When Nb7B4C4 (No. 71) is calculated with r2SCAN, the density is 7.51 g/cm³, the energy above competing phases is -6 meV/atom, the cohesive energy is 7.44 eV/atom and the states at Fermi level is 0.19 per eV per atom.